DFT results

[DFT-LDA] nickel monoaluminide(10-11) slab (P6/mmm, #191), thickness t = 4.8 Å: mean distance to the nearest neighbour = 2.333 Å, distance between the film's outermost nuclei = 4.596 Å, shortest distance between two atoms = 2.307 Å
[DFT (PBE)] Li2MgPb (P63/mmc), (0001) surface, 8.6 Å film: calculated band gap = 0.00 eV
[PBE+D3(BJ)] TiSSe (P-6m2), Br substituting for Se, 1 in 8 (remark: doubtful): density of states within about 0.4 eV of the Fermi level = 0.439 states/eV per atom
[PET-OMat-S (machine-learned potential)] V4GaS8 (F-43m), (001) surface, 4.8 Å film: surface energy = 0.28 J/m2